Computed values

Sn substituting for Cu at the Σ5 (310)[001] symmetric tilt grain boundary in θ-CuAl2, solute coverage 1.1 atoms/nm²; GGA-PBEsol (remark: not checked against measurements; may include another fault beside the boundary); segregation energy from the same sort of site in bulk CuAl2 (negative if bound) at the most stable site -0.24 eV